Computed values

Crystal  Case  Functional  Remark  Electric quadrupole interaction constant C_Q(⁶⁷Zn) [MHz]
reduced-density amorphous InGaZnO4 (ρ = 5.53 g cm⁻³)  Zn atom (bonded to 5 O at 1.92 to 2.35 Å), defect-free, melt-quenched sample 3  HSE06 on r2SCAN geometries  such values missed their lab check; a learned potential made the glass  15.7